Calculations on a vacant oxygen site in ferroelectric orthorhombic HfO2 (lowest formation energy configuration for each q) with HSE06 hybrid DFT (remark: the supercell may bias an open shell's anisotropy; its two charges lie on unlike sites or axes; not checked against measurements) yield a defect level E(+1/0) − Ev, hydrostatic strain with ΔV/V₀ = -1.5% of 3.859 eV, a defect level E(+1/0) − Ev, hydrostatic strain with ΔV/V₀ = +1.5% of 3.906 eV, a thermodynamic transition level ε(+1/0) relative to the valence band maximum under -2% biaxial strain in the (001) plane of 3.912 eV, an ε(+1/0) − E_VBM under [100] uniaxial stress at -1% strain of 3.871 eV and an ε(+1/0) − E_VBM under [100] uniaxial stress at +1% strain of 3.890 eV.
With HSE06 hybrid DFT, we obtain for a complex of oxygen on the nitrogen site and boron on the aluminum site in aluminum nitride (AlN) (lowest formation energy configuration for each q) (remark: not checked against measurements) a defect level E(0/-1) − Ev, hydrostatic strain with ΔV/V₀ = -1.5% of 5.111 eV, a defect level E(0/-1) − Ev, hydrostatic strain with ΔV/V₀ = +1.5% of 5.010 eV, a thermodynamic transition level ε(0/-1) relative to the valence band maximum under -2% biaxial strain in the (001) plane of 5.277 eV, a thermodynamic transition level ε(0/-1) relative to the valence band maximum under +2% biaxial strain in the (001) plane of 4.814 eV, a (0/-1) charge transition level above the VBM at -1% strain under uniaxial stress along [100], most favorable defect orientation of 5.097 eV and a (0/-1) charge transition level above the VBM at +1% strain under uniaxial stress along [100], most favorable defect orientation of 5.013 eV.
With HSE06 hybrid DFT, we obtain for a complex of chromium in an interstitial position and substitutional boron in Si (lowest formation energy configuration for each q) a defect level E(+1/0) − Ev, hydrostatic strain with ΔV/V₀ = -1.5% of 0.088 eV, a defect level E(+1/0) − Ev, hydrostatic strain with ΔV/V₀ = +1.5% of 0.093 eV, a charge transition level ε(+1/0) relative to the VBM at -2% biaxial strain in the (001) plane, most favorable defect orientation of 0.064 eV, a (+1/0) charge transition level above the VBM at -1% strain under uniaxial stress along [110], most favorable defect orientation of 0.034 eV and a (+1/0) charge transition level above the VBM at +1% strain under uniaxial stress along [110], most favorable defect orientation of 0.071 eV.
Calculations on a complex of nitrogen on the oxygen site and nitrogen on the oxygen site in indium gallium zinc oxide (InGaZnO4) [P2/m] (no cation disorder, lowest-energy defect geometry at each charge) with HSE06 hybrid DFT (remark: the pair may not be bound; the supercell may bias an open shell's anisotropy; not checked against measurements) yield a defect level E(-1/-2) − Ev, hydrostatic strain with ΔV/V₀ = -1.5% of 2.331 eV, a defect level E(-1/-2) − Ev, hydrostatic strain with ΔV/V₀ = +1.5% of 2.376 eV, a thermodynamic transition level ε(-1/-2) relative to the valence band maximum under -2% biaxial strain in the (001) plane of 2.498 eV, a thermodynamic transition level ε(-1/-2) relative to the valence band maximum under +2% biaxial strain in the (001) plane of 2.155 eV, an ε(-1/-2) − E_VBM under [100] uniaxial stress at -1% strain of 2.388 eV and an ε(-1/-2) − E_VBM under [100] uniaxial stress at +1% strain of 2.315 eV.
Calculations on a complex of a vacant oxygen site and germanium on the aluminum site in corundum (Al2O3) (lowest formation energy configuration for each q) with HSE06 hybrid DFT (remark: the supercell may bias an open shell's anisotropy; not checked against measurements) yield a defect level E(0/-1) − Ev, hydrostatic strain with ΔV/V₀ = -1.5% of 6.111 eV, a defect level E(0/-1) − Ev, hydrostatic strain with ΔV/V₀ = +1.5% of 5.925 eV, a thermodynamic transition level ε(0/-1) relative to the valence band maximum under +2% biaxial strain in the (001) plane of 5.580 eV, a (0/-1) charge transition level above the VBM at -1% strain under uniaxial stress along [100], most favorable defect orientation of 6.081 eV and a (0/-1) charge transition level above the VBM at +1% strain under uniaxial stress along [100], most favorable defect orientation of 5.947 eV.
Calculations on a vacant oxygen site in hafnium zirconium oxide (HfZrO4) [Pc] (chemically ordered alloy, most stable configuration at every charge state) with HSE06 hybrid DFT (remark: the supercell may bias an open shell's anisotropy; its two charges lie on unlike sites or axes; not checked against measurements) yield a defect level E(+1/0) − Ev, hydrostatic strain with ΔV/V₀ = -1.5% of 3.839 eV, a defect level E(+1/0) − Ev, hydrostatic strain with ΔV/V₀ = +1.5% of 3.878 eV, a thermodynamic transition level ε(+1/0) relative to the valence band maximum under -2% biaxial strain in the (001) plane of 3.906 eV, a thermodynamic transition level ε(+1/0) relative to the valence band maximum under +2% biaxial strain in the (001) plane of 3.820 eV, an ε(+1/0) − E_VBM under [100] uniaxial stress at -1% strain of 3.843 eV and an ε(+1/0) − E_VBM under [100] uniaxial stress at +1% strain of 3.870 eV.
Calculations on S on Si's site in 4H-SiC [P63mc] (in its lowest form at each charge) with HSE06 hybrid DFT (remark: the same atoms are lower as another defect; not checked against measurements) yield a defect level E(+1/0) − Ev, hydrostatic strain with ΔV/V₀ = -1.5% of 2.180 eV, a defect level E(+1/0) − Ev, hydrostatic strain with ΔV/V₀ = +1.5% of 2.087 eV, a thermodynamic transition level ε(+1/0) relative to the valence band maximum under +2% biaxial strain in the (001) plane of 1.865 eV, a (+1/0) charge transition level above the VBM at -1% strain under uniaxial stress along [100], most favorable defect orientation of 2.072 eV and a (+1/0) charge transition level above the VBM at +1% strain under uniaxial stress along [100], most favorable defect orientation of 2.045 eV.
With HSE06 hybrid DFT, we obtain for a complex of hydrogen in an interstitial position and aluminum on the yttrium site in C-type Y2O3 (lowest formation energy configuration for each q) (remark: the pair may not be bound; not checked against measurements) a defect level E(+1/-1) − Ev, hydrostatic strain with ΔV/V₀ = -1.5% of 3.785 eV, a defect level E(+1/-1) − Ev, hydrostatic strain with ΔV/V₀ = +1.5% of 3.845 eV, a charge transition level ε(+1/-1) relative to the VBM at -2% biaxial strain in the (001) plane, most favorable defect orientation of 3.774 eV, a charge transition level ε(+1/-1) relative to the VBM at +2% biaxial strain in the (001) plane, most favorable defect orientation of 3.816 eV, a (+1/-1) charge transition level above the VBM at -1% strain under uniaxial stress along [110], most favorable defect orientation of 3.804 eV and a (+1/-1) charge transition level above the VBM at +1% strain under uniaxial stress along [110], most favorable defect orientation of 3.830 eV.
Calculations on a complex of hydrogen in an interstitial position and a vacant gallium site in gallium nitride (GaN) (lowest formation energy configuration for each q) with HSE06 hybrid DFT (remark: the spin is unsure; not checked against measurements) yield a defect level E(0/-1) − Ev, hydrostatic strain with ΔV/V₀ = -1.5% of 1.303 eV, a defect level E(0/-1) − Ev, hydrostatic strain with ΔV/V₀ = +1.5% of 1.332 eV, a thermodynamic transition level ε(0/-1) relative to the valence band maximum under -2% biaxial strain in the (001) plane of 1.184 eV, a thermodynamic transition level ε(0/-1) relative to the valence band maximum under +2% biaxial strain in the (001) plane of 1.283 eV, a (0/-1) charge transition level above the VBM at -1% strain under uniaxial stress along [100], most favorable defect orientation of 1.261 eV and a (0/-1) charge transition level above the VBM at +1% strain under uniaxial stress along [100], most favorable defect orientation of 1.302 eV.
With HSE06 hybrid DFT, we obtain for Pt on Si's site in alpha-quartz SiO2 [P3221] (in its lowest form at each charge) (remark: the spin is unsure; the supercell may bias an open shell's anisotropy; not checked against measurements) a defect level E(+1/0) − Ev, hydrostatic strain with ΔV/V₀ = -1.5% of 1.321 eV, a defect level E(+1/0) − Ev, hydrostatic strain with ΔV/V₀ = +1.5% of 1.156 eV, a thermodynamic transition level ε(+1/0) relative to the valence band maximum under -2% biaxial strain in the (001) plane of 1.509 eV, a thermodynamic transition level ε(+1/0) relative to the valence band maximum under +2% biaxial strain in the (001) plane of 0.988 eV, a (+1/0) charge transition level above the VBM at -1% strain under uniaxial stress along [100], most favorable defect orientation of 1.291 eV and a (+1/0) charge transition level above the VBM at +1% strain under uniaxial stress along [100], most favorable defect orientation of 1.189 eV.
With HSE06 hybrid DFT, we obtain for an oxygen divacancy in Si2N2O [Cmc21] (lowest formation energy configuration for each q) (remark: its two charges lie on unlike sites or axes; not checked against measurements) a defect level E(+2/0) − Ev, hydrostatic strain with ΔV/V₀ = -1.5% of 1.226 eV, a defect level E(+2/0) − Ev, hydrostatic strain with ΔV/V₀ = +1.5% of 1.387 eV, a thermodynamic transition level ε(+2/0) relative to the valence band maximum under -2% biaxial strain in the (001) plane of 1.139 eV, a thermodynamic transition level ε(+2/0) relative to the valence band maximum under +2% biaxial strain in the (001) plane of 1.614 eV, an ε(+2/0) − E_VBM under [100] uniaxial stress at -1% strain of 1.255 eV and an ε(+2/0) − E_VBM under [100] uniaxial stress at +1% strain of 1.348 eV.
With HSE06 hybrid DFT, we obtain for substitutional cobalt in diamond (C) (lowest formation energy configuration for each q) (remark: a doubtful electronic state) a defect level E(0/-1) − Ev, hydrostatic strain with ΔV/V₀ = -1.5% of 3.339 eV, a defect level E(0/-1) − Ev, hydrostatic strain with ΔV/V₀ = +1.5% of 3.259 eV, a charge transition level ε(0/-1) relative to the VBM at -2% biaxial strain in the (001) plane, most favorable defect orientation of 3.307 eV, a charge transition level ε(0/-1) relative to the VBM at +2% biaxial strain in the (001) plane, most favorable defect orientation of 2.863 eV, a (0/-1) charge transition level above the VBM at -1% strain under uniaxial stress along [110], most favorable defect orientation of 3.247 eV and a (0/-1) charge transition level above the VBM at +1% strain under uniaxial stress along [110], most favorable defect orientation of 3.272 eV.
With HSE06 hybrid DFT, we obtain for a native silicon interstitial in beta-Si3N4 (lowest formation energy configuration for each q) (remark: the spin is unsure; the supercell may bias an open shell's anisotropy; not checked against measurements) a defect level E(+1/0) − Ev, hydrostatic strain with ΔV/V₀ = -1.5% of 3.614 eV, a defect level E(+1/0) − Ev, hydrostatic strain with ΔV/V₀ = +1.5% of 3.569 eV, a thermodynamic transition level ε(+1/0) relative to the valence band maximum under -2% biaxial strain in the (001) plane of 3.460 eV, a thermodynamic transition level ε(+1/0) relative to the valence band maximum under +2% biaxial strain in the (001) plane of 3.689 eV, a (+1/0) charge transition level above the VBM at -1% strain under uniaxial stress along [100], most favorable defect orientation of 3.473 eV and a (+1/0) charge transition level above the VBM at +1% strain under uniaxial stress along [100], most favorable defect orientation of 3.511 eV.
Calculations on a complex of a vacant oxygen site and nitrogen on the oxygen site in tetragonal GeO2 (lowest formation energy configuration for each q) with HSE06 hybrid DFT (remark: its two charges lie on unlike sites or axes; not checked against measurements) yield a defect level E(+1/-1) − Ev, hydrostatic strain with ΔV/V₀ = -1.5% of 3.160 eV, a defect level E(+1/-1) − Ev, hydrostatic strain with ΔV/V₀ = +1.5% of 3.141 eV, a thermodynamic transition level ε(+1/-1) relative to the valence band maximum under -2% biaxial strain in the (001) plane of 3.267 eV, a thermodynamic transition level ε(+1/-1) relative to the valence band maximum under +2% biaxial strain in the (001) plane of 3.051 eV, a (+1/-1) charge transition level above the VBM at -1% strain under uniaxial stress along [100], most favorable defect orientation of 3.171 eV and a (+1/-1) charge transition level above the VBM at +1% strain under uniaxial stress along [100], most favorable defect orientation of 3.140 eV.
Calculations on chromium on the lanthanum site in hexagonal La2O3 [P-3m1] (lowest formation energy configuration for each q) with HSE06 hybrid DFT (remark: the supercell may bias an open shell's anisotropy; not checked against measurements) yield a defect level E(0/-1) − Ev, hydrostatic strain with ΔV/V₀ = -1.5% of 3.023 eV, a defect level E(0/-1) − Ev, hydrostatic strain with ΔV/V₀ = +1.5% of 3.007 eV, a thermodynamic transition level ε(0/-1) relative to the valence band maximum under -2% biaxial strain in the (001) plane of 3.391 eV, a (0/-1) charge transition level above the VBM at -1% strain under uniaxial stress along [100], most favorable defect orientation of 3.024 eV and a (0/-1) charge transition level above the VBM at +1% strain under uniaxial stress along [100], most favorable defect orientation of 2.942 eV.
With HSE06 hybrid DFT, we obtain for a vacancy of Ga next to a vacancy of O in beta-Ga2O3 [C2/m] (in its lowest form at each charge) (remark: the supercell may bias an open shell's anisotropy; not checked against measurements) a defect level E(0/-1) − Ev, hydrostatic strain with ΔV/V₀ = -1.5% of 1.919 eV, a defect level E(0/-1) − Ev, hydrostatic strain with ΔV/V₀ = +1.5% of 1.831 eV, a thermodynamic transition level ε(0/-1) relative to the valence band maximum under -2% biaxial strain in the (001) plane of 1.827 eV, a thermodynamic transition level ε(0/-1) relative to the valence band maximum under +2% biaxial strain in the (001) plane of 1.748 eV, an ε(0/-1) − E_VBM under [100] uniaxial stress at -1% strain of 1.936 eV and an ε(0/-1) − E_VBM under [100] uniaxial stress at +1% strain of 1.810 eV.
Calculations on a complex of hydrogen in an interstitial position and boron on the silicon site in zircon-type HfSiO4 (lowest formation energy configuration for each q) with HSE06 hybrid DFT (remark: the pair may not be bound; not checked against measurements) yield a defect level E(0/-2) − Ev, hydrostatic strain with ΔV/V₀ = -1.5% of 5.830 eV, a defect level E(0/-2) − Ev, hydrostatic strain with ΔV/V₀ = +1.5% of 5.705 eV, a thermodynamic transition level ε(0/-2) relative to the valence band maximum under -2% biaxial strain in the (001) plane of 5.784 eV, a thermodynamic transition level ε(0/-2) relative to the valence band maximum under +2% biaxial strain in the (001) plane of 5.739 eV, a (0/-2) charge transition level above the VBM at -1% strain under uniaxial stress along [100], most favorable defect orientation of 5.776 eV and a (0/-2) charge transition level above the VBM at +1% strain under uniaxial stress along [100], most favorable defect orientation of 5.765 eV.
With HSE06 hybrid DFT, we obtain for a vacant scandium site in cubic Sc2O3 (lowest formation energy configuration for each q) (remark: the supercell may bias an open shell's anisotropy; its two charges lie on unlike sites or axes; not checked against measurements) a defect level E(0/-3) − Ev, hydrostatic strain with ΔV/V₀ = -1.5% of 1.823 eV, a defect level E(0/-3) − Ev, hydrostatic strain with ΔV/V₀ = +1.5% of 1.751 eV, a charge transition level ε(0/-3) relative to the VBM at -2% biaxial strain in the (001) plane, most favorable defect orientation of 1.805 eV, a charge transition level ε(0/-3) relative to the VBM at +2% biaxial strain in the (001) plane, most favorable defect orientation of 1.675 eV, a (0/-3) charge transition level above the VBM at -1% strain under uniaxial stress along [110], most favorable defect orientation of 1.803 eV and a (0/-3) charge transition level above the VBM at +1% strain under uniaxial stress along [110], most favorable defect orientation of 1.766 eV.
Calculations on a complex of hydrogen in an interstitial position and a vacant gallium site in gallium phosphide (GaP) (lowest formation energy configuration for each q) with HSE06 hybrid DFT (remark: not checked against measurements) yield a defect level E(-1/-2) − Ev, hydrostatic strain with ΔV/V₀ = -1.5% of 0.773 eV, a defect level E(-1/-2) − Ev, hydrostatic strain with ΔV/V₀ = +1.5% of 0.811 eV, a charge transition level ε(-1/-2) relative to the VBM at +2% biaxial strain in the (001) plane, most favorable defect orientation of 0.728 eV, a (-1/-2) charge transition level above the VBM at -1% strain under uniaxial stress along [110], most favorable defect orientation of 0.742 eV and a (-1/-2) charge transition level above the VBM at +1% strain under uniaxial stress along [110], most favorable defect orientation of 0.784 eV.
With HSE06 hybrid DFT, we obtain for a complex of hydrogen in an interstitial position and nitrogen on the oxygen site in bixbyite In2O3 [Ia-3] (lowest formation energy configuration for each q) (remark: the pair may not be bound; the supercell may bias an open shell's anisotropy; not checked against measurements) a defect level E(+3/0) − Ev, hydrostatic strain with ΔV/V₀ = -1.5% of 1.026 eV, a defect level E(+3/0) − Ev, hydrostatic strain with ΔV/V₀ = +1.5% of 1.136 eV, a charge transition level ε(+3/0) relative to the VBM at -2% biaxial strain in the (001) plane, most favorable defect orientation of 1.018 eV, a charge transition level ε(+3/0) relative to the VBM at +2% biaxial strain in the (001) plane, most favorable defect orientation of 1.167 eV, a (+3/0) charge transition level above the VBM at -1% strain under uniaxial stress along [110], most favorable defect orientation of 1.074 eV and a (+3/0) charge transition level above the VBM at +1% strain under uniaxial stress along [110], most favorable defect orientation of 1.101 eV.
Calculations on a complex of hydrogen in an interstitial position and a vacant oxygen site in α-BeO (lowest formation energy configuration for each q) with HSE06 hybrid DFT (remark: not checked against measurements) yield a defect level E(-1/-3) − Ev, hydrostatic strain with ΔV/V₀ = -1.5% of 8.540 eV, a defect level E(-1/-3) − Ev, hydrostatic strain with ΔV/V₀ = +1.5% of 8.278 eV, a thermodynamic transition level ε(-1/-3) relative to the valence band maximum under -2% biaxial strain in the (001) plane of 8.521 eV, a thermodynamic transition level ε(-1/-3) relative to the valence band maximum under +2% biaxial strain in the (001) plane of 8.171 eV, a (-1/-3) charge transition level above the VBM at -1% strain under uniaxial stress along [100], most favorable defect orientation of 8.409 eV and a (-1/-3) charge transition level above the VBM at +1% strain under uniaxial stress along [100], most favorable defect orientation of 8.348 eV.
Calculations on Ru on Si's site in zinc-blende SiGe [F-43m] (an ordered alloy, in its lowest form at each charge) with HSE06 hybrid DFT (remark: the same atoms are lower as another defect; a charge isn't stable at this strain; not checked against measurements) yield a defect level E(0/-1) − Ev, hydrostatic strain with ΔV/V₀ = -1.5% of 1.077 eV, a charge transition level ε(0/-1) relative to the VBM at -2% biaxial strain in the (001) plane, most favorable defect orientation of 0.882 eV and a charge transition level ε(0/-1) relative to the VBM at +2% biaxial strain in the (001) plane, most favorable defect orientation of 0.812 eV.
With HSE06 hybrid DFT, we obtain for a vacant calcium site in calcium fluoride (CaF2) [Fm-3m] (lowest formation energy configuration for each q) (remark: the supercell may bias an open shell's anisotropy; not checked against measurements) a defect level E(-1/-2) − Ev, hydrostatic strain with ΔV/V₀ = -1.5% of 1.865 eV, a defect level E(-1/-2) − Ev, hydrostatic strain with ΔV/V₀ = +1.5% of 1.758 eV, a charge transition level ε(-1/-2) relative to the VBM at -2% biaxial strain in the (001) plane, most favorable defect orientation of 1.916 eV, a charge transition level ε(-1/-2) relative to the VBM at +2% biaxial strain in the (001) plane, most favorable defect orientation of 1.693 eV, a (-1/-2) charge transition level above the VBM at -1% strain under uniaxial stress along [110], most favorable defect orientation of 1.824 eV and a (-1/-2) charge transition level above the VBM at +1% strain under uniaxial stress along [110], most favorable defect orientation of 1.798 eV.
With HSE06 hybrid DFT, we obtain for a complex of a vacant oxygen site and chlorine on the oxygen site in monoclinic ZrO2 [P21/c] (lowest formation energy configuration for each q) (remark: the supercell may bias an open shell's anisotropy; its two charges lie on unlike sites or axes; not checked against measurements) a defect level E(+3/+2) − Ev, hydrostatic strain with ΔV/V₀ = -1.5% of 3.765 eV, a defect level E(+3/+2) − Ev, hydrostatic strain with ΔV/V₀ = +1.5% of 3.969 eV, a thermodynamic transition level ε(+3/+2) relative to the valence band maximum under +2% biaxial strain in the (001) plane of 3.833 eV, an ε(+3/+2) − E_VBM under [100] uniaxial stress at -1% strain of 3.826 eV and an ε(+3/+2) − E_VBM under [100] uniaxial stress at +1% strain of 3.912 eV.